{"formula": "Ti adatom on suspended graphene with a double vacancy in which 4 of the edge carbons are substituted by N", "case": "at the highest point of the minimum-energy path through the sheet", "xc": "r²SCAN+rVV10", "remark": "the spin state depends on the k-mesh", "Hirshfeld moment of Ti [μB]": 1.32, "net spin moment [μB]": 2}
{"formula": "single Ti atom on S-deficient freestanding monolayer 1T-ZrS₂, with a closest pair of S atoms removed from the top and bottom surfaces", "case": "at the highest point of the minimum-energy path through the sheet", "xc": "r²SCAN+rVV10", "remark": "the spin state depends on the k-mesh", "Hirshfeld moment of Ti [μB]": 1.57, "net spin moment [μB]": 2}